[HSE06 ΔSCF] HfO2/SiO2 on Si0.75Ge0.25(001) strained to Si, Si atom (bonded to 2 O at 1.64 to 1.67 Å and 2 Si at 2.34 to 2.39 Å; bonded to the added O; 0.4 Å into the Si0.75Ge0.25 from the Si0.75Ge0.25/SiO2 interface at the channel's upper face) at an O vacancy with added H and OH (charge 0; 0.2 Å into the amorphous SiO2 from the Si0.75Ge0.25/SiO2 interface at the channel's upper face) in a stack (remark: atoms' shifts narrowly missed their lab check; one small model of the interface; the alloy is an ordered stand-in; the frozen core made Si's shifts 12% too large in test molecules): Si 2p core-level shift (CLS) referenced to the same atom in the defect-free cell = 0.10 eV
[PBEsol ΔSCF on HSE06 geometries] SiO2 on Si0.5Ge0.5(001) pseudomorphic to Si, Si atom (bonded to 3 O at 1.62 to 1.66 Å and 1 Si at 2.47 Å; 1.3 Å from the defect's centre; 5.6 Å into the amorphous SiO2 from the interface) at an O vacancy (charge 0; 5.6 Å into the amorphous SiO2 from the interface) in a stack (remark: atoms' shifts narrowly missed their lab check; one small model of the interface; the alloy is an ordered stand-in; a final state kept from drawing electrons into an empty level; the frozen core made Si's shifts 12% too large in test molecules): Si 2p core-level shift (CLS) referenced to the same atom in the defect-free cell = -0.52 eV, contribution of initial-state effects to the silicon 2p XPS shift compared with the same atom without the defect = -0.04 eV, Si 2p chemical shift due to final-state effects, relative to the same atom in the defect-free system = -0.48 eV
[r2SCAN ΔSCF on HSE06 geometries] Si2N2O/Si(001), Si atom (bonded to 1 O at 1.67 Å and 3 N at 1.69 to 1.71 Å; 1.6 Å from the defect's centre; 1.4 Å into the amorphous Si2N2O from the interface) at an N vacancy (charge +1; 0.7 Å into the amorphous Si2N2O from the interface) in a stack (remark: atoms' shifts narrowly missed their lab check; one small model of the interface; atoms move off their sites; the frozen core made Si's shifts 12% too large in test molecules; includes this model's interface dipole): Si 2p core-level binding-energy shift ΔEB from the average peak position inside the pristine silicon = 2.75 eV
[PBEsol ΔSCF on HSE06 geometries] pseudomorphic Si0.75Ge0.25 on Si(001), Si atom (bonded to 3 Si at 2.35 Å and 1 Ge at 2.39 Å; 2.4 Å from the defect's centre; 7.6 Å into the Si0.75Ge0.25 from the other interface) at interstitial H (charge -1; 7.8 Å into the Si0.75Ge0.25 from the interface) in a stack (remark: atoms' shifts narrowly missed their lab check; one small model of the interface; the frozen core made Si's shifts 12% too large in test molecules): Si 2p core-level shift (CLS) referenced to the same atom in the defect-free cell = -0.28 eV, contribution of initial-state effects to the silicon 2p XPS shift compared with the same atom without the defect = -0.28 eV, Si 2p chemical shift due to final-state effects, relative to the same atom in the defect-free system = 0.00 eV
[HSE06 ΔSCF] nitrided SiO2 on the 4H-SiC{0001} faces, Si atom (bonded to 2 O at 1.57 to 1.61 Å, 1 H at 1.67 Å and 1 N at 1.68 Å; bonded to the added H; 1.5 Å into the amorphous SiO2 from the interface at the Si face (0001) of 4H-SiC) at an O vacancy with added H (charge +1; 0.8 Å into the amorphous SiO2 from the interface at the Si face (0001) of 4H-SiC) in a stack (remark: atoms' shifts narrowly missed their lab check; one small model of the interface; a lower structure may be missing; the frozen core made Si's shifts 12% too large in test molecules): Si 2p core-level shift (CLS) referenced to the same atom in the defect-free cell = 0.95 eV
[HSE06 ΔSCF] SiO2/Si3N4, Si atom (bonded to 4 N at 1.66 to 1.74 Å; 3.1 Å from the defect's centre; 6.8 Å into the amorphous Si3N4 from the other interface) at an N vacancy (charge -3; 4.6 Å into the amorphous Si3N4 from the interface) in a stack (remark: atoms' shifts narrowly missed their lab check; one small model of the interface; atoms move off their sites; the frozen core made Si's shifts 12% too large in test molecules): Si 2p core-level shift with respect to the mean binding energy in the interior of a-Si3N4 without the defect = -2.50 eV
[PBEsol ΔSCF on r2SCAN geometries] TiN(001)/a-SiO2/TiN(001) stack with 1.7 extra O atoms per nm², Si atom (bonded to 2 O at 1.66 to 1.76 Å, 1 N at 1.93 Å and 1 Ti at 2.56 Å; 2.9 Å from the defect's centre; 2.0 Å into the amorphous SiO2 from the electrode's outer plane) at H on O's site (2.0 Å into the amorphous SiO2 from the electrode's outer plane) in a stack (remark: atoms' shifts narrowly missed their lab check; one small model of the interface; the shift's zero is unsure by a few tenths of an eV; the frozen core made Si's shifts 12% too large in test molecules): shift in the silicon 2p core-electron binding energy from its mean between 3 and 5.5 Å from the metal in defect-free amorphous SiO2 = -1.89 eV, initial-state contribution to the Si 2p core-level shift relative to the average line 3 to 5.5 Å from the metal in defect-free amorphous SiO2 = -0.49 eV, screening part of the Si 2p XPS chemical shift, measured from the mean line position 3–5.5 Å away from the metal in amorphous SiO2 with the defect absent = -1.40 eV
[HSE06 ΔSCF] HfSiO4/Si(001), Si atom (bonded to 1 O at 1.78 Å and 2 Si at 2.36 to 2.37 Å; 0.0 Å from the defect's centre; 0.3 Å into the Si from the interface) at a Si dangling bond (backed by two Si and one O) (charge -1; 0.3 Å into the Si from the interface) in a stack (remark: atoms' shifts narrowly missed their lab check; one small model of the interface; the frozen core made Si's shifts 12% too large in test molecules): Si 2p core-level shift (CLS) referenced to the same atom in the defect-free cell = -1.49 eV